First-principles data

compound; symmetry; case; observed; theory; result
zinc-blende GaN; F-43m; +2.4% biaxial strain in the (001) plane, other dimensions held; unstrained GaN (zincblende, F-43m): band gap 3.3 eV (0 K); GW (G0W0 from PBE); computed band gap 2.45 eV
B33 TiNi; Cmcm; -; TiNi (phase not stated): melting point 1310 °C; r²SCAN; "mean Fermi velocity 2.742 10⁵ m/s; melting point 1230 K"